Simulation summary

Calculations on gaseous CH3CCN(CH3)CH3 with PBE0-D3(BJ) yield a dipole moment of 0.91 D, a HOMO energy of -5.67 eV, a calculated HOMO-LUMO gap of 5.48 eV, a zero-point energy of 340.6 kJ/mol and a standard entropy at 298 K of 363 J/(mol K).
With ωB97X-D3(BJ), we obtain for gaseous SiBr3CH2CH3 a dipole moment of 2.09 D.
Calculations on gaseous Sr(OtBu)2 with PBE0-D3(BJ) yield a dipole moment of 4.19 D, a HOMO energy of -6.32 eV, a calculated HOMO-LUMO gap of 4.92 eV, a zero-point energy of 652.4 kJ/mol, a standard entropy at 298 K of 545 J/(mol K) and a harmonic wavenumber of the strongest infrared band of 1243 cm-1.
Calculations on the Zr + Sn system (two neutral atoms in free space) (lowest-energy state found, μ > 0 for Sn(δ+) polarity) with scalar-relativistic r2SCAN yield a dipole moment (0.7 Å apart) of -5.21 D, a dipole moment (0.8 Å apart) of -5.28 D, a dipole moment (0.9 Å apart) of -5.83 D, a dipole moment (1 Å apart) of -6.32 D, a dipole moment (1.1 Å apart) of -6.47 D and a dipole moment (1.2 Å apart) of -6.22 D.